DFT results

According to r2SCAN, ZnIrTeO6 (P-31c) has an O-site V<sub>zz</sub> of -13.8 ×10²¹ V/m², an asymmetry parameter of the electric field gradient at O of 0.41, an O quadrupolar coupling magnitude of 8.57 MHz and a maximum oxygen nuclear quadrupole resonance (NQR) frequency of 2.49 MHz.
At the r2SCAN level, RbCsC<sub>2</sub> (#62) shows a Cs-site V<sub>zz</sub> of -2.85 ×10²¹ V/m², an asymmetry parameter of the electric field gradient at Cs of 0.76, a Cs quadrupolar coupling magnitude of 0.236 MHz, a maximum cesium nuclear quadrupole resonance (NQR) frequency of 0.047 MHz, a Rb-site V<sub>zz</sub> of -3.95 ×10²¹ V/m² and an asymmetry parameter of the electric field gradient at Rb of 0.75.